DFT results

NaNbO2F2 (P21/c)
functional: r2SCAN
formation energy: -3.09 eV/atom

C16H17IO3 (No. 2)
functional: r2SCAN+rVV10 shifted to the HSE06 gap
onset of direct absorption at 1 per μm: 4.32 eV
computed onset above band gap: 0.01 eV
onset of direct absorption at 10 per μm: 5.07 eV
direct absorption at 589 nm: 0.00 per μm
efficiency of an ideal solar cell 0.5 μm thick by direct absorption: 0.0 %

HgLi3 (No. 225)
functional: r2SCAN
states at Fermi level with spin-orbit coupling: 0.40 per eV per atom

MgZr3 (Pmmn)
functional: r2SCAN
mean Bader charge (Mg): 1.40 e
mean Bader charge (Zr): -0.47 e

ZrRh2Pt (P4/mmm)
functional: r2SCAN
interband ε2 (0.5 eV): 9.7
interband ε2 (0.75 eV): 37
interband ε2 (1 eV): 39
interband ε2 (1.25 eV): 31
interband ε2 (1.5 eV): 27
interband ε2 (2 eV): 16

C8H7N3O4 (No. 2)
functional: r2SCAN+rVV10
electrons per atom (filled shells, C 2p): 2.3
band centre from the valence band top (filled shells, C 2p): -6.12 eV
electrons per atom (filled shells, H 1s): 0.5
band centre from the valence band top (filled shells, H 1s): -7.61 eV
electrons per atom (filled shells, O 2p): 4.7
band centre from the valence band top (filled shells, O 2p): -4.57 eV

In3PtCa (No. 107)
functional: r2SCAN
formation energy: -0.60 eV/atom

Ba2TaWO6 (Fm-3m)
functional: r2SCAN+U
mean Bader charge (Ba): 1.58 e
mean Bader charge (Ta): 2.93 e
mean Bader charge (W): 2.09 e
mean Bader charge (O): -1.36 e

Y(CH3ON)2(HCO2)3 (No. 5)
functional: r2SCAN
bulk over shear modulus: 2.47
longitudinal sound speed: 5.28 km/s
transverse sound speed: 2.71 km/s
mean sound speed: 3.03 km/s
Debye temperature: 421 K
minimum lattice thermal conductivity: 1.3 W/(m K)

PtMnO4 (No. 65)
functional: r2SCAN+U
magnetisation: 0.61 T
spin polarisation at Fermi level: 32 %

GaBiCl (No. 2)
functional: HSE06
computed band gap with spin-orbit coupling: 0.94 eV

CrCs4S4 (No. 137)
functional: r2SCAN+rVV10
net magnetic moment: 0.00 μB/atom